| Compound | Symmetry | Case | Theory | Remark | Result |
|---|---|---|---|---|---|
| Al₃Nb | I4/mmm, no. 139 | substitutional Ti impurity at the Al site (Ti_Al), most stable of the symmetry-inequivalent sites, chemical-potential limits from the pure elements or the onset of spontaneous vacancies, other compounds neglected | RPBE on r2SCAN geometries | not checked against measurements | solution energy (Nb-rich, Ti from bulk Ti) -0.06 eV; solution energy (Al-rich, Ti from bulk Ti) 0.49 eV |
| Sc(Me-amd)3 adsorbed on Al/Sc-terminated Al3Sc(111) precovered with 15.3 Al per nm² | - | 2.03 nm² cell, Me-amd: N,N'-dimethylacetamidinate | rev-vdW-DF2 | the surface itself rearranges; the layer rearranges into a higher form than its reference, and a lower one may exist | shortest bond from adsorbate Sc to surface Al 3.19 Å; shortest bond from adsorbate N to surface Al 1.96 Å; longest Sc-N bond length within the adsorbate 2.52 Å; longest C-N bond length within the adsorbate 1.47 Å; longest Sc-C bond length within the adsorbate 2.73 Å; longest C-C bond length within the adsorbate 1.51 Å |
| rutile SnO2 | P42/mnm | Ir on Sn's site, charge +1, spin 1, about D2h symmetry, nucleus: Sn with 6 O at 2.05 to 2.09 Å, 3.21 Å from the atom with the most spin, mean of 2 alike | r2SCAN on HSE06 geometries | - | net spin on the atom (in its Voronoi cell) -0.003 electrons |
| Al on Si's site near the interface of SiO2 on Si3N4 | - | 1.1 Å into the amorphous SiO2 from interface 2, at a site bonded to 1 N + 3 O | HSE06 hybrid DFT | one site in one model; this method missed its lab check | vertical level above valence band of amorphous Si3N4 (charge 0 to -1) 1.22 eV; relaxation energy after the vertical transition (charge 0 to -1) 1.05 eV; mass-weighted displacement ΔQ between the charge states (0/-1) 1.9 amu^½ Å |
| wurtzite gallium mononitride | - | Tc dopant on a Ga site, charge +1, spin 1/2, about Cs symmetry, nucleus: Ga with 4 N at 1.93 to 1.97 Å, 3.26 Å from the atom with the most spin, mean of 2 alike | DD-PBE0 on HSE06 geometries | the isotropic part lacks core polarization | isotropic ⁶⁹Ga hyperfine coupling a 6.18 MHz; axial ⁶⁹Ga hyperfine coupling b (A∥ = a + 2b) 1.24 MHz |
| additional Sc atom in F-doped silica glass (SiOF) with 7% F | - | defect charge +1, ensemble average over cells | r2SCAN meta-GGA | the glass is a bond-switching model | Bader charge of Sc (at the start of migration) 2.01 e; net spin moment (at the start of migration) 0.0 μB; distance from Sc to its nearest atom (at the start of migration) 1.82 Å; strain energy of the glass (at the start of migration) 8.77 eV |
| a-GaZnO (Ga:Zn = 1:1) | - | Ga atom (bonded to 5 O; 2.59 Å from the defect) at interstitial H (charge -1; as a hydroxyl; nearest metals Ga at 2.5 Å, Ga at 2.6 Å, Zn at 2.6 Å, Zn at 2.9 Å and Zn at 3.4 Å) | r2SCAN meta-GGA | not checked against measurements; a learned potential made the glass; metals trap two of the electrons; includes a lasting rearrangement of the glass; without the cell's charged background, about 0.2 eV higher per unit of positive charge; with the core hole its sign may differ | initial-state Ga 1s binding-energy shift (relative to its element's mean in the defect-free film) -0.03 eV; initial-state Ga 1s binding-energy shift (relative to the same atom without the defect) 0.25 eV |
| interstitial H near the interface of amorphous Al2O3 on monolayer MoS2 | - | 0.3 Å into the monolayer MoS2 from interface 2, bonded to 1 O at charge +1, bonded to 1 S at charge -1 | r2SCAN+rVV10 | one site in one model; shallow levels aren't counted; includes a wider rearrangement of the stack; its depth differs with its charge | stable charge across the gap of monolayer MoS2 1 e |
| m-HfO₂ | - | Ba-F pair (Ba_Hf–F_O), charge 0, spin 1/2, on the O site with 3 Hf at a mean 2.08 Å, about C1 symmetry, nucleus: Hf with 7 O at 2.00 to 2.76 Å, 2.76 Å from the atom with the most spin | HSE06 hybrid DFT | this charge is never the stable one; the isotropic part lacks core polarization | principal ¹⁷⁷Hf hyperfine value (smallest in size) -14.6 MHz; principal ¹⁷⁷Hf hyperfine value (middle in size) -15.5 MHz; principal ¹⁷⁷Hf hyperfine value (largest in size) -15.7 MHz |
| pristine Ir(111) | - | Cl atom (bonded to W; Cl-W 2.35 Å) of intact adsorbed WCl6, adsorbate coverage of 0.98 per nm² | RPBE ΔSCF on r2SCAN+rVV10 geometries | not checked against measurements; at best metastable, as a reacted form is lower; a charge-transfer final state, so the main line may lie higher | core-level Cl 2p3/2 binding-energy shift (relative to Cl bonded to W in gaseous WCl6, after adding the adsorbate-free surface's work function) -2.75 eV |
| gas-phase reaction WHCl₄ + H₂ → WH₂Cl₃ + HCl | - | - | CCSD(T)//ωB97X-D3(BJ) (ωB97X-V for some structures) | the same calculation in ωB97M-V missed its lab check on activation energies; strong spin-orbit coupling is left out; its basis overbinds saddles with such heavy atoms, so the barrier is probably too low | activation enthalpy at 298 K (from separated reactants, doublet path) 85.6 kJ/mol |
| pristine Ta(110) | - | ordered monolayer of the phosphonic acid C11H25O3P (R-PO(OH)2 → RPO3H* + ½ H2, R = undecyl) | BEEF-vdW on rev-vdW-DF2 geometries | not checked against measurements; a small difference, which magnifies errors | reaction energy per added molecule (on going from 3.72 to 4.35 per nm², negative if favourable) -4.1 eV; reaction energy per added molecule (on going from 4.35 to 5.21 per nm², negative if favourable) -1.0 eV |
| Si₂₇C₁₈O₄₅H₅₄ model of porous organosilicate glass (SiCOH) with two methyls for every three silicon atoms | - | reaction Si-O + CH3OH → Si-OCH3 + H-O of one molecule with one Si-O bond, representative scissile bond of 1.62 Å, attacked Si center bearing 3 O and 1 C, departing O 2-fold coordinated by Si with a bond angle of 139° | transition-state theory on r2SCAN+rVV10 | not checked against measurements; the glass is a bond-switching model; no tunnelling or back reaction | log10 of the prefactor in s⁻¹ (including the zero-point term, 25 °C) 12.3; log10 of the rate constant in s⁻¹ (once the molecule is beside the bond, 400 °C) -2.7; log10 of the rate per bond in s⁻¹ (in equilibrium with the gas at 1 bar, 400 °C) -7.2; log10 of the prefactor in s⁻¹ (including the zero-point term, 400 °C) 11.6; log10 of the rate constant in s⁻¹ (once the molecule is beside the bond, 900 °C) 3.1; log10 of the rate per bond in s⁻¹ (in equilibrium with the gas at 1 bar, 900 °C) -2.3 |
| polar Pca2₁ Hf₀.₅Zr₀.₅O₂ containing Zn on 3.12% of cation sites together with compensating O-site vacancies on 1.56% of O sites | - | (001) film, 0% biaxial strain, Zr₁₆Hf₁₅ZnO₆₃ SQS cell, homogeneous polarization switching with polar and spacer layers interchanged | DFT-LDA | not checked against measurements | switching barrier 51.1 meV per formula unit; energy of the reversed state relative to the start, with the dopants left in place 19.4 meV per formula unit; spontaneous polarization (half the charge switched along c) 52.8 μC/cm² |
| gas-phase oxidative addition CuCp + HI → CuHCpI | - | - | ωB97X-D3(BJ) | a species has a lower, rearranged form; a species is a high-lying triplet, not what would really form | I-H distance (broken bond, in the product) 3.29 Å; I-H Mayer bond order (broken bond, in the product) 0.04; Cu-I distance (new bond in the product) 2.42 Å; Cu-I Mayer bond order (new bond in the product) 0.97; Cu-H distance (new bond in the product) 1.55 Å; Cu-H Mayer bond order (new bond in the product) 0.75 |
| a-GaZnO (Ga:Zn = 5:1) | - | O atom (bonded to 3 Ga; 2.32 Å from the defect) at an O vacancy (charge +2; the missing O was bonded to 4 Ga; nearest metals Ga at 2.0 Å, Ga at 2.1 Å, Ga at 2.3 Å, Ga at 2.4 Å and Ga at 3.6 Å) | LAK on r2SCAN geometries | such values missed their lab check; a learned potential made the glass | quadrupole coupling C_Q of ¹⁷O 6.19 MHz |
| a-Si₃N₄ surface model with 4.3 NH₂ sites and 4.3 NH sites per nm² | - | etch step (*N)2(*NH)Si(NH2) + HF(g) + H2O(g) → (*N)(*NH)SiF(NH2) + *NH + H2O(g) (HF breaking the Si-N back bond (to *N), with H2O as the proton's relay), initial d(Si-N) = 1.71, 1.71, 1.81, 1.85 Å at the reacting Si, 1.81 Å bond broken, cell area 1.16 nm² | r2SCAN+rVV10 | not checked against measurements; a better way to the gas may need less; its edge-sharing tetrahedra may be unusually reactive; one patch of a glass that a learned potential made; one site of one small amorphous model; the surface is metastable, as it has a lower form | desorption energy of the gaseous product 0.59 eV |
| Ga in place of one Ni atom 4.3 Å below the Al-terminated NiAl(100) surface | - | - | rev-vdW-DF2 | this method missed its lab check on pure metals; the clean slab may be magnetic; run without spin, though it may be magnetic | substitution energy (Ga taken from gaseous GaH3 minus 3/2 H2, Ni returned to ferromagnetic solid Ni) 0.49 eV |
| the aqueous conversion of [Zr(C2H3O2)(OH)2(H2O)5]⁺ (dodecahedral, singlet, ligand bound by 1 carboxyl O) to [Zr(C2H3O2)(OH)2(H2O)4]⁺ (dodecahedral, singlet, ligand bound by 2 carboxyl O) | - | balanced by liquid water; ligand, in any protonation state: acetate | ωB97M-V/SMD//B3LYP-D4 with no outer waters | not checked against measurements | standard Gibbs energy change at 25 °C -17.6 kJ/mol |
| formation of CoCl and SiCl₄ from CoCl₂ and SiCl₃ via gas-phase abstraction | - | - | ωB97X-D3(BJ) | - | Co-Cl distance (reacting bond in the first reactant) 2.09 Å; Co-Cl Mayer bond order (reacting bond in the first reactant) 1.13; Hirshfeld charge on the Co in the first reactant 0.44 e |
| SiO2 on 3C-SiC(001) | - | O atom (bonded to 2 Si at 1.61 Å with an angle of 139°; 5.4 Å into the amorphous SiO2 from the interface) in a stack | PBEsol ΔSCF on HSE06 geometries | atoms' shifts narrowly missed their lab check; one small model of the interface | core-level O 1s binding-energy shift (relative to the mean line inside the amorphous SiO2) -0.16 eV; initial-state part of the O 1s shift (relative to the mean line inside the amorphous SiO2) -0.15 eV; final-state (screening) part of the O 1s shift (relative to the mean line inside the amorphous SiO2) -0.01 eV |
| perovskite cell of 8 SrTiO₃ units with co-substitution of 1 Sr by Ca and 1 Ti by Zr | - | one stress-free quasi-random supercell, space group: P1, pseudocubic axes: a ≤ b ≤ c, single domain, temperature: 0 K, strain: fixed | GGA-PBEsol | the same calculation in r2SCAN+rVV10 missed its lab check; the perovskite cell's tilts and polarity may come from its cation order; the cell is polar, so this may be a frozen ferroelectric's response; omits the quantum motion that keeps real SrTiO3 non-polar | lowest principal static permittivity 69.2; middle principal static permittivity 96.9; highest principal static permittivity 131 |
| HfN | Fm-3m | - | RPBE on rescaled r2SCAN geometries | not checked against measurements | bulk ballistic conductance per area at 300 K (along [011]) 1.13 ×10¹⁵ S/m² |
| amorphous In-Ga-Zn oxide (In:Ga:Zn = 1:2:1) | - | Ga atom (bonded to 4 O; 2.38 Å from the defect) at an O vacancy holding two H (charge +2; as one H on metal and a hydroxyl; the missing O was bonded to 2 Ga and 1 Zn; nearest metals Ga at 1.7 Å, Zn at 2.1 Å, Ga at 2.9 Å, Ga at 3.1 Å and Zn at 3.3 Å) | HSE06 on r2SCAN geometries | such values missed their lab check; a learned potential made the glass; includes a lasting rearrangement of the glass | quadrupole coupling C_Q of ⁷¹Ga -15.8 MHz |
| a-GaZnO (Ga:Zn = 1:5) | - | O atom (bonded to 4 Zn; 3.48 Å from the defect) at interstitial H (charge -1; as a hydroxyl; nearest metals Zn at 2.4 Å, Zn at 2.5 Å, Zn at 2.5 Å, Zn at 2.8 Å and Zn at 3.1 Å) | r2SCAN meta-GGA | such values missed their lab check; a learned potential made the glass; it may ionize in a larger cell; metals trap two of the electrons, and in HSE06 such forms are almost never as stable as charge +1 | quadrupole coupling C_Q of ¹⁷O -1.91 MHz; field-gradient asymmetry η 0.72 |
| antipolar orthorhombic Pbca ZrO₂ with cation fractions of 6.25% scandium and 3.12% tungsten | - | fully relaxed, single Zr₂₉Sc₂WO₆₄ SQS | DFT-LDA | not checked against measurements | calculated band gap (counting any defect levels) 2.6 eV |
| AlN | - | O-Zr pair (O_N–Zr_Al), charge +1, spin 1/2, about Cs symmetry, nucleus: N with 4 Al at 1.90 to 2.00 Å and 1 Zr at 2.69 Å, 2.69 Å from the atom with the most spin | PBEsol on HSE06 geometries | - | isotropic ¹⁴N hyperfine coupling a 3.64 MHz; axial ¹⁴N hyperfine coupling b (A∥ = a + 2b) 0.90 MHz; quadrupole coupling eQVzz/h of ¹⁴N 0.77 MHz; net spin on the atom (in its Voronoi cell) 0.029 electrons |
| uncovered (101̄0) surface of hexagonal wurtzite-type ZnO | - | ordered monolayer of the alcohol C10H5F17O (R-OH → RO* + H*, R = 1H,1H,2H,2H-perfluorodecyl, H* on a surface anion), grafting density 2.39 molecules/nm², 2 per simulation cell | BEEF-vdW on rev-vdW-DF2 geometries | not checked against measurements; protons moved, so the layer isn't quite the equation's product | reaction energy per molecule (from the uncoated surface and the gas, negative if favourable) -1.92 eV |
| TiC | Fm3̄m, no. 225 | vacancy-mediated Os diffusion, substitutional on the Ti site, paired with V_Ti | r2SCAN meta-GGA | this method missed its lab check; a lower path may be missing | activation energy of diffusion at a fixed vacancy concentration 5.68 eV |
| interstitial O near the a-Al₂O₃/a-In₃GaZn₂O₈ interface | - | amorphous Al₂O₃ layer, 1.3 Å away from interface 1, bonded to 2 oxygen when the charge is +2 and to 3 aluminum when it is -2 | HSE06 hybrid DFT | one site in one model; includes a wider rearrangement of the stack; the defect moves or rebonds away from this site; not converged with the cell's size; its depth differs with its charge; this method missed its lab check | transition level above valence band of amorphous In3GaZn2O8 (0/-2) 1.75 eV; transition level below conduction band of amorphous In3GaZn2O8 (0/-2) 0.51 eV; transition level above valence band of amorphous Al2O3 (0/-2) 1.64 eV; transition level below conduction band of amorphous Al2O3 (0/-2) 3.79 eV |
| Si₄O₅N₂/Si(001) interface | - | Si atom (bonded to 1 F at 1.58 Å, 2 O at 1.64 to 1.66 Å and 1 N at 1.76 Å; bonded to the added F; 2.4 Å into the amorphous Si4O5N2 from the interface) at an O vacancy with added F (charge -1; 2.1 Å into the amorphous Si4O5N2 from the interface) in a stack | HSE06 ΔSCF | atoms' shifts narrowly missed their lab check; one small model of the interface; the frozen core made Si's shifts 12% too large in test molecules | core-level Si 2p binding-energy shift (relative to the same atom without the defect) -0.07 eV |
| Si(100)-(2×1), with one Cl on each dimer atom | - | C atom (in C4H11O3P; bonded to 2 H and 2 C; C-C 1.53 Å) of reacted BuPO3H2 (bonded to the surface, from which Cl came loose), coverage 0.42 per nm² | r2SCAN+rVV10 | other products may be lower | bond length C-H 1.09 Å; height above the adsorbate-free surface's top heavy atom 2.7 Å |